Calculated properties

Within LAK, Ge3Hf2SiN8 (C2) (remark: doubtful) is found to have a mean electron effective mass of 0.71 electron masses.